Calculated properties

Compound; Symmetry; Case; Functional; Remark; Result
gas-phase dissociation SiCl2(thf) → SiCl2 + THF; -; thf: tetrahydrofuran; PBE0-D3(BJ)//ωB97X-D3(BJ); not checked against measurements; BDE(0 K) 0.81 eV
CN adsorbed on Ni(111); -; -; rev-vdW-DF2; this method missed its lab check; formation energy w.r.t. CH4(g) + NH3(g) + H2(g) 2.12 eV
NH3 adsorbed on Mo(111); -; -; RPBE//rev-vdW-DF2; the same calculation in rev-vdW-DF2 missed its lab check; surface binding energy of the adsorbate, E_b (negative if bound) -0.68 eV
fragmentation of adsorbed SiCl2N(CH3)2 into N(CH3)2 and SiCl2 adspecies on Si-terminated TaSi2(10-12); -; -; harmonic transition-state theory on optB88-vdW//rev-vdW-DF2; "the same calculation in rev-vdW-DF2 missed its lab check on barriers; the barrier may be far too high, as the path may not begin at the reactant's lowest pose"; "lg(k_fwd/s⁻¹) at 200 °C 4.1; lg(k_fwd/s⁻¹) at 300 °C 5.7; lg(k_fwd/s⁻¹) at 400 °C 6.9; log10 k_b (s⁻¹ per site, unit coverages) at 300 °C 7.7"
layered hexagonal AlN constrained to remain unbuckled with Sc/(total cations) = 16.7% and the dopants filling entire cation rows along the c direction; -; Al40Sc8N48 supercell, cell shape and volume relaxed to zero stress; HSE06 on r²SCAN+rVV10 geometries; this method missed its lab check; calculated bandgap (counting any defect levels) 3.0 eV
electron-induced loss of a singly charged hydrogen cation from gas-phase TiH3(SH) leaving neutral TiH2(SH) and 2 free electrons; -; -; ωB97M-V//ωB97X-D3(BJ); not checked against measurements; thermochemical threshold at 0 K 15.69 eV
alpha-gallium mononitride; -; F-for-N substitution, charge +1, spin 1/2, about Cs symmetry, nucleus: Ga with 4 N at 1.94 to 1.95 Å, 3.13 Å from the atom with the most spin, mean of 2 alike; HSE06; "this charge is never the stable one; the isotropic part lacks core polarization"; "⁶⁹Ga A-tensor eigenvalue of least magnitude 62.8 MHz; intermediate-magnitude principal value of the ⁶⁹Ga hyperfine tensor 63.3 MHz; ⁶⁹Ga A-tensor eigenvalue of largest magnitude 72.0 MHz"
sinoite (disilicon dinitride oxide); -; missing N atom complexed with an O-on-N antisite, charge 0, atom: O with 2 Si at 1.64 to 1.66 Å, part of the defect; PBEsol ΔSCF on r²SCAN geometries; such values missed their lab check; O 1s core-level binding energy shift from the defect-free crystal 0.37 eV
CrB-type niobium monoboride; Cmcm; single-crystalline, (011) top surface, in-plane current with I ⟂ [100], specularity parameter p = 0 at all surfaces; r²SCAN + a Boltzmann size-effect model; "not checked against measurements; its bulk resistivity comes from a calculation that missed its lab check"; "ρ(295 K) of a square wire, w = h = 5 nm 32.3 μΩ cm; ρ(295 K) of a square wire, w = h = 10 nm 20.6 μΩ cm; ρ(295 K) of a square wire, w = h = 20 nm 14.5 μΩ cm"
initially bare Si0.5Ge0.5(100), with buckled dimers (p(2×2)), after adsorbing 6.5 Br per nm²; -; reaction HBr(g) → Br(surface) + 1/2 H2(g), 1.23 nm^2 surface supercell; RPBE//r²SCAN+rVV10; "r2SCAN+rVV10 missed its lab check on metals; one random arrangement of the alloy"; coverage-averaged reaction energy, 0 → this coverage -1.16 eV
amorphous InGaO_x (In/Ga = 3/1); -; "O atom (bonded to 3 In and 1 Ga; 2.88 Å from the defect) at an O vacancy holding two H (charge 0; as two H on metals; the missing O was bonded to 2 In and 2 Ga; nearest metals Ga at 2.1 Å, In at 2.1 Å, Ga at 2.2 Å, In at 2.5 Å and Ga at 3.3 Å)"; r2SCAN; "such values missed their lab check; a learned potential made the glass"; "¹⁷O NMR quadrupolar coupling parameter C_Q 3.51 MHz; quadrupole asymmetry parameter η 0.63"
clean In2O3(111), bixbyite (D5_3) structure; -; reaction In* + 3 HCl(g) + 2 CH3CN(g) → In vacancy holding 3 H + InCl3(CH3CN)2(g) at a top In atom (originally bonded to 5 O), 1.78 nm^2 surface supercell; HSE06-D3(BJ)//r²SCAN+rVV10; not checked against measurements; ΔE_overall per atom removed -2.82 eV
amorphous GaZnO_x (Ga/Zn = 5/1); -; "Ga atom (bonded to 4 O; to 5 O without the defect; 3.09 Å from the defect) at interstitial H (charge -1; as a hydroxyl; nearest metals Ga at 2.6 Å, Zn at 2.7 Å, Ga at 3.1 Å, Ga at 3.2 Å and Ga at 3.3 Å)"; r2SCAN; "not checked against measurements; a learned potential made the glass; metals trap two of the electrons, and in HSE06 such forms are almost never as stable as charge +1; includes a lasting rearrangement of the glass; without the cell's charged background, about 0.2 eV higher per unit of positive charge; with the core hole its sign may differ"; "initial-state Ga 1s core-level binding energy shift relative to the Ga average in the defect-free film 0.05 eV; initial-state ΔBE(Ga 1s) vs. the same atom without the defect -0.04 eV"
clean Ru(0001); -; "reaction HfCp(NMe2)3 → C11H22HfN3* + H* (by C-H scission; HfCp(NMe2)3 = (cyclopentadienyl)tris(dimethylamido)hafnium) at a full inhibitor layer of 1,2,4-triazole (bound by triazole → C2H3N3*; 3.8 per nm²), less one molecule per cell,, 1.57 nm² supercell, gas pressure 10 Pa"; transition-state theory on rev-vdW-DF2//r²SCAN+rVV10; "not checked against measurements; with estimated vibrations"; common logarithm of the forward reaction rate coefficient (per second, from the adsorbed state) at 250 °C 1.6
amorphous Ga2O3; -; "Ga atom (bonded to 4 O; 3.92 Å from the defect) at an O vacancy (charge 0; the missing O was bonded to 4 Ga; nearest metals Ga at 1.5 Å, Ga at 1.8 Å, Ga at 2.3 Å, Ga at 2.3 Å and Ga at 3.4 Å)"; HSE06 on r²SCAN geometries; "such values missed their lab check; a learned potential made the glass"; nuclear quadrupole coupling constant C_Q of ⁷¹Ga -18.4 MHz
amorphous In-Ga-Zn oxide (In:Ga:Zn = 1:4:1); -; Zn atom (bonded to 4 O at 1.99 to 2.07 Å), defect-free, quenched sample 1; r2SCAN; "such values missed their lab check; a learned potential made the glass"; "⁶⁷Zn C_Q -19.7 MHz; quadrupole asymmetry parameter η 0.79"